DFT results

We ran DFT-PBE on the (010) surface of TiSi (Cmmm) (12.5 Å film) and found that its surface energy is 1.1 J/m².
We ran DFT (r2SCAN) on the (10-10) surface of Al2NP (R-3m) (4.6 Å film) (remark: doubtful: it includes the strain energy of another functional's geometry) and found that its surface energy is 0.6 J/m².
When a (10-10)-oriented stage-1 LiC6 surface (3.7 Å slab) is calculated with MACE-MPA-0 (machine-learned potential), the surface energy is 3.5 J/m².
We ran PET-OMat-S (machine-learned potential) on a (010)-oriented orthorhombic magnesium silicon nitride surface (#33) (16.2 Å slab) and found that its surface energy is 1.9 J/m².